DFT results

crystal	case	method	remark	clamped static relative permittivity perpendicular to the c axis	static dielectric constant parallel to c at constant strain, ε∥^S
wurtzite-type AlN with boron substituted on 8.33% of the cation sites	fully relaxed Al44B4N48 supercell, one special quasi-random structure	r²SCAN+rVV10	-	8.15	9.61
wurtzite GaN with Y on 8.33% of the cation sites	(0001) film at -3% biaxial strain, one quasi-random Ga44Y4N48 cell	r²SCAN+rVV10	not checked against measurements	9.54	10.95
w-AlN:La with La at 16.7% of cation sites, filling adjacent (0001) cation layers successively	Al40La8N48 periodic cell, no epitaxial constraint, relaxed lattice	r²SCAN	-	12.14	12.69
magnesium- and molybdenum-codoped wurtzite GaN, with 6.25% and 2.08% of cation sites occupied, respectively	fully relaxed Ga44Mg3MoN48 supercell, one special quasi-random structure	HSE06	not checked against measurements	9.85	11.31
wurtzite GaN with Sc on 16.7% of the cation sites, with the dopants filling adjacent basal planes in turn	stress-free, Ga40Sc8N48 cell	LDA	not checked against measurements	10.52	11.43
zinc- and hafnium-codoped wurtzite GaN, with 16.7% and 16.7% of cation sites occupied, respectively	(0001)-oriented film at -2% biaxial strain, single Ga32Zn8Hf8N48 special quasirandom structure	PBEsol	not checked against measurements	11.04	12.90
wurtzite GaN with Ca on 16.7% of the cation sites and Sn on 16.7% of the cation sites	stress-free, one quasi-random Ga32Ca8Sn8N48 cell	r²SCAN+rVV10	not checked against measurements	11.08	12.66
wurtzite-type Al0.75Sc0.25N with gadolinium substituted on 8.33% of the cation sites	fully relaxed Al32Sc12Gd4N48 supercell, one special quasi-random structure	r²SCAN+rVV10	-	9.83	13.34